First-principles data

crystal & symmetry & system & method & remark & result & experiment \\
\hline
L12 Pt$_{3}$Hf & - & - & MACE-MPA-0 (machine-learned potential) & - & bulk modulus 253 GPa & - \\
hexagonal Ga$_{2}$Mo$_{2}$C & #194 & - & PET-OMAD-S (machine-learned potential) & - & volume 14.2 Å³/atom & - \\
rhombohedral Al$_{3}$Ga$_{4}$N$_{4}$As$_{3}$ & #160 & - & PET-OMAD-S (machine-learned potential) & - & formation energy -0.31 eV/atom & - \\
triclinic Ge$_{8}$H$_{26}$Al$_{2}$N$_{4}$ & #2 & - & r2SCAN+rVV10 & - & density 2.416 g/cm³; mean distance to the nearest neighbour 1.566 Å; lattice constant a 7.187 Å; lattice constant b 7.355 Å; lattice constant c 9.894 Å; mean distance from the Ge site to its 3 nearest neighbours 1.527 Å & - \\
rhombohedral CoSr$_{2}$Ge & #160 & +2% uniaxial strain along [0001], other dimensions held & r2SCAN+rVV10 & doubtful & mean Fermi velocity 3.041 10⁵ m/s & - \\
cubic BiPu$_{4}$N$_{3}$ & #221 & - & DFT (r2SCAN) & - & volume 20.7 Å³/atom & - \\
orthorhombic PbPu & #65 & - & DFT (LDA) & - & volume 25.5 Å³/atom & - \\
Cd2SeTe & P3m1 & - & DFT (r2SCAN) & - & formation energy -0.64 eV/atom & - \\
tetragonal PbAgSeF & #129 & +2% biaxial strain in the (001) plane & r2SCAN+rVV10 & - & calculated smallest direct gap 1.853 eV & - \\
triclinic SnSiGeO$_{6}$ & #1 & +2.4% biaxial strain in the (010) plane, other dimensions held & DFT (r2SCAN) & - & mean distance to the nearest neighbour 1.700 Å; shortest distance from Si to its first shell of neighbours 1.618 Å; longest distance from Si to its first shell of neighbours 1.637 Å & - \\
Gd3SbO3 & C2/m & - & hybrid DFT (HSE06) & not the ground state & net magnetic moment 3.00 μB/atom & - \\
hexagonal Ni$_{7}$Pt & #187 & +1.5% uniaxial strain along [11-20], other dimensions held & SevenNet-0 (machine-learned potential) & - & energy relative to the unstrained cell 2.509 meV/atom; uniaxial stress, positive in tension 4.554 GPa & - \\
R-Nb2O5 & C2/m & +1.5% biaxial strain in the (100) plane, other dimensions held & DFT-PBEsol & - & mean electron effective mass 0.67 m_e & unstrained Nb2O5 (phase not stated): electron mass = 3 m_e (density-of-states) \\
tetragonal Pd$_{9}$MnV$_{2}$ & #123 & - & DFT-PBEsol & - & elastic constant C13 162.8 GPa; elastic constant C33 280.6 GPa; elastic constant C44 121.2 GPa; largest spin moment on one atom 4.006 μB; Poisson's ratio (Hill average) 0.303; longitudinal speed of sound in a polycrystal 5.473 km/s & - \\
C10H6O6 & C2/c & at 1.5 GPa & HSE06+D3(BJ) & - & mean electron effective mass 2.61 m_e & - \\
rhombohedral Rh$_{2}$MnMg & #166 & - & DFT-PBEsol & - & lattice constant a 4.271 Å; lattice constant c 10.46 Å; density 8.599 g/cm³; mean distance to the nearest neighbour 2.606 Å & - \\